crystal & system & functional & remark & result \\
\hline
monoclinic ZrO2(010) between TiN(001) electrodes with 5.5 more O per nm² & added O atom (bonded to 1 Ti at 1.75 Å and 2 Zr at 2.30 to 2.38 Å; 2.5 Å into the monoclinic ZrO2(010) from the electrode's outer plane) at interstitial O (2.5 Å into the monoclinic ZrO2(010) from the electrode's outer plane) in a stack & LAK ΔSCF on r2SCAN geometries & atoms' shifts narrowly missed their lab check; one small model of the interface; includes a wider rearrangement of the stack; atoms move off their sites; the oxide's binding energies are probably too high & O 1s core-electron binding energy (CEBE) from the Fermi level, with one-line calibration to experiment 529.66 eV \\
fluorinated m-HfO2(001) with 7.6 bridging F/nm² & surface O atom (bonded to O and 3 Hf; 2.8 Å below the adsorbate-free surface's top heavy atom) beside reacted F2 (split into 2 × F (on Hf)), at a coverage of 0.95/nm² & HSE06 ΔSCF on r2SCAN+rVV10 geometries & its lab check passed, but had no case like this; one of several forms of this termination; the surface is metastable, as it has a lower form; other products may be lower; less sure, as electrons probably drifted into a level that the hole pulls down & O 1s binding energy (referenced to the vacuum level of the adsorbate-free surface, calibrated to one measured line) 539.65 eV; XPS chemical shift of O 1s from the substrate component 3.17 eV \\
bare (100) face of MgO & O atom (bonded to C; O-C 1.15 Å) of intact adsorbed Mo(CO)6, at a coverage of 0.71/nm² & HSE06 ΔSCF on r2SCAN+rVV10 geometries & its lab check passed, but had no case like this; a bond of the surface opens & O 1s binding energy (referenced to the vacuum level of the adsorbate-free surface, calibrated to one measured line) 537.30 eV; XPS chemical shift of O 1s from the substrate component 3.60 eV \\
(101)-oriented α-cristobalite SiO2 with a single-silanol surface concentration of 4.9 × 10¹⁴ cm⁻² & surface O atom (bonded to Si, and to Mn of the adsorbate; accepting an H bond from O; 0.4 Å below the adsorbate-free surface's top heavy atom) beside the adsorbed product of the step O-H* + Mn(EtCp)2 → O-Mn(EtCp)* + EtCpH, at a coverage of 0.61/nm² & HSE06 ΔSCF on r2SCAN+rVV10 geometries & its lab check passed, but had no case like this; the product may have lower forms & O 1s binding energy (referenced to the vacuum level of the adsorbate-free surface, calibrated to one measured line) 536.14 eV; XPS chemical shift of O 1s from the substrate component -1.81 eV \\
pristine monoclinic ZrO2(-111) & surface O atom (bonded to H and 2 Zr; donating an H bond to I; 0.1 Å above the adsorbate-free surface's top heavy atom) beside reacted HI (split into I (on Zr) and H (on O)), at a coverage of 0.75/nm² & PBEsol ΔSCF on r2SCAN+rVV10 geometries & its lab check passed, but had no case like this; other products may be lower & O 1s binding energy (referenced to the vacuum level of the adsorbate-free surface, calibrated to one measured line) 536.56 eV; XPS chemical shift of O 1s from the substrate component 1.22 eV \\
hydroxylated anatase TiO2(001) surface (4.7 terminal OH/nm²) & surface O atom (bonded to H and Ti, and to Al of the adsorbate; donating an H bond to O; 0.1 Å below the adsorbate-free surface's top heavy atom) beside the adsorbed product of the step O-H* + AlMe2(OiPr) → O-AlMe(OiPr)* + CH4, at a coverage of 0.78/nm² & PBEsol ΔSCF on r2SCAN+rVV10 geometries & its lab check passed, but had no case like this; the real surface's full reconstruction is left out; the product may have lower forms & O 1s binding energy (referenced to the vacuum level of the adsorbate-free surface, calibrated to one measured line) 537.46 eV; XPS chemical shift of O 1s from the substrate component 1.78 eV \\
ZnO(0001) (wurtzite, hydroxylated, 5.6 bridging OH/nm²) & surface O atom (bonded to 2 H and Zn; donating an H bond to O; 0.6 Å above the adsorbate-free surface's top heavy atom) beside intact adsorbed CO2, at a coverage of 0.92/nm² & PBEsol ΔSCF on r2SCAN+rVV10 geometries & the slab has an unscreened polarization field; the slab's own field lowers the top's lines by roughly 0.2 eV against the substrate's; a bond of the surface opens & O 1s binding energy (referenced to the vacuum level of the adsorbate-free surface, calibrated to one measured line) 536.44 eV; XPS chemical shift of O 1s from the substrate component 2.92 eV \\
Si(100)(2×1) with 0.5 ML OH and 0.5 ML H paired on each dimer, with OH confined to one side of the row & surface O atom (bonded to Si, and to Mo of the adsorbate; 0.1 Å above the adsorbate-free surface's top heavy atom) beside reacted Mo(NtBu)2(NMe2)2 (turned into C12H31MoN4 (with H from the slab, on O)), at a coverage of 0.42/nm² & PBEsol ΔSCF on r2SCAN+rVV10 geometries & its lab check passed, but had no case like this; the surface is metastable, as it has a lower form; other products may be lower & O 1s binding energy (referenced to the vacuum level of the adsorbate-free surface, calibrated to one measured line) 534.79 eV \\
β-Si3N4 (0001) surface without adsorbates & O atom (bonded to C, and to Si of the surface; one of 2 alike) of intact adsorbed CoCp(CO)2, at a coverage of 0.67/nm² & HSE06 ΔSCF on r2SCAN+rVV10 geometries & its lab check passed, but had no case like this; the surface is metastable, as it has a lower form & O 1s binding energy (referenced to the vacuum level of the adsorbate-free surface, calibrated to one measured line) 538.00 eV \\
hydroxylated SnO2(110) surface of rutile carrying 4.7 terminal plus 4.7 bridging OH per nm² & O atom (in CH3O3S; bonded to S, and to Sn of the surface) of the adsorbed product of the step OH* + MeSO3H → O3SMe* + H2O, at a coverage of 0.78/nm² & r2SCAN ΔSCF on r2SCAN+rVV10 geometries & its lab check passed, but had no case like this; the product may have lower forms & O 1s binding energy (referenced to the vacuum level of the adsorbate-free surface, calibrated to one measured line) 537.38 eV; XPS chemical shift of O 1s from the substrate component 1.38 eV; O 1s core-level shift excluding final-state screening, relative to the same line of the substrate 0.25 eV; final-state component of the O 1s CLS (referenced to the substrate line) 1.13 eV \\
clean C54-TiSi2(001) & O atom (bonded to C, and to Ti of the surface) of intact adsorbed Mo(CO)6, at a coverage of 0.64/nm² & r2SCAN ΔSCF on r2SCAN+rVV10 geometries & its lab check passed, but had no case like this; the thin slab distorts; the surface is metastable, as it has a lower form; at best metastable, as a reacted form is lower & O 1s core-level binding energy (CLBE, Fermi-level reference, aligned to one measured peak) 532.38 eV \\
AlN(0001) surface with 3/4 of the topmost Al atoms terminated by OH and the remaining 1/4 by H2O & surface O atom (bonded to 2 H and Al; donating an H bond to Cl, donating an H bond to O; level with the adsorbate-free surface's top heavy atom) beside intact adsorbed ZrCl4, at a coverage of 1.00/nm² & HSE06 ΔSCF on r2SCAN+rVV10 geometries & its lab check passed, but had no case like this; the slab has an unscreened polarization field; the surface is metastable, as it has a lower form; partly dissociated, with a bond stretched by over 18%; the slab's own field lowers the top's lines by roughly 0.55 eV against the substrate's; a bond of the surface opens & O 1s binding energy (referenced to the vacuum level of the adsorbate-free surface, calibrated to one measured line) 538.08 eV \\
OH-terminated amorphous Al2O3 (7.2 OH nm⁻²) & surface O atom (bonded to H and 2 Al; donating an H bond to O; 2.5 Å below the adsorbate-free surface's top heavy atom) beside the adsorbed product of the step O-H* + Si2Cl6 → O-Si(SiCl3)Cl2* + HCl (SiCl3 = trichlorosilyl), at a coverage of 0.90/nm² & HSE06 ΔSCF on r2SCAN+rVV10 geometries & its lab check passed, but had no case like this; one small patch, and a learned potential made the glass; the surface is metastable, as it has a lower form; the product may have lower forms & O 1s binding energy (referenced to the vacuum level of the adsorbate-free surface, calibrated to one measured line) 537.64 eV; XPS chemical shift of O 1s from the substrate component 1.65 eV \\
bare β-Ga2O3(010) & surface O atom (bonded to 2 Ga, and to Zn of the adsorbate; 0.4 Å above the adsorbate-free surface's top heavy atom) beside reacted ZnEt2 (split into C2H5Zn (on Ga and O) and C2H5 (on Ga)), coverage 0.73 per nm² & HSE06 ΔSCF on r2SCAN+rVV10 geometries & its lab check passed, but had no case like this; the surface is metastable, as it has a lower form; other products may be lower & O 1s binding energy (referenced to the vacuum level of the adsorbate-free surface, calibrated to one measured line) 537.28 eV; XPS chemical shift of O 1s from the substrate component 0.99 eV \\
(0001) face of hexagonal-phase La2O3 after hydroxylation, with OH at an areal density of 10.0 nm⁻² & O atom (bonded to H and C, and to La of the surface; donating an H bond to O) of intact adsorbed hexafluoroacetylacetone (enol), at a coverage of 0.83/nm² & r2SCAN ΔSCF on r2SCAN+rVV10 geometries & its lab check passed, but had no case like this; one of several forms of this termination; the surface is metastable, as it has a lower form; a bond of the surface opens; a little less sure, as it converged slowly & O 1s binding energy (referenced to the vacuum level of the adsorbate-free surface, calibrated to one measured line) 536.23 eV \\
amorphous SiO2 sandwiched between Mo(110) electrodes with 1.8 additional O atoms/nm² & O atom (bonded to 1 Si at 1.57 Å and 1 Mg at 1.84 Å with an angle of 123°; bonded to the added Mg; 4.6 Å into the amorphous SiO2 from the electrode's outer plane) at Mg on Si's site (3.2 Å into the amorphous SiO2 from the electrode's outer plane) in a stack & r2SCAN ΔSCF & atoms' shifts narrowly missed their lab check; one small model of the interface; the stack has a lower, rebuilt form; includes a wider rearrangement of the stack; the oxide's binding energies are probably too high & O 1s core-electron binding energy (CEBE) from the Fermi level, with one-line calibration to experiment 530.57 eV \\